When a surface Ni atom (bonded to 4 Si, and to Cl of the adsorbate; 0.2 Å above the adsorbate-free surface's top heavy atom) beside reacted WCl6 (split into Cl4W (on Ni and Si) and 2 × Cl (on Si)) on bare, unpassivated NiSi(010) (space group No. 62, Pnma setting, b shortest) (surface concentration Γ = 0.89 nm⁻²) is calculated with RPBE ΔSCF on r2SCAN+rVV10 geometries (remark: its lab check passed, but had no case like this; the thin slab distorts; the surface is metastable, as it has a lower form; its calibration, in a metal, may not carry over; other products may be lower), the core-level Ni 2p3/2 binding energy (from the Fermi level, calibrated to one measured line) is 852.86 eV.

We ran RPBE ΔSCF on r2SCAN+rVV10 geometries on a surface Ni atom (bonded to 6 Al and 4 Ni, and to P of the adsorbate; 0.1 Å above the adsorbate-free surface's top heavy atom) beside intact adsorbed PCl3 on bare NiAl(110) (coverage 1.08 per nm²) (remark: its lab check passed, but had no case like this; at best metastable, as a reacted form is lower) and found that its core-level Ni 2p3/2 binding energy (from the Fermi level, calibrated to one measured line) is 853.29 eV and its core-level Ni 2p3/2 binding-energy shift (relative to the substrate's own line) is 0.42 eV.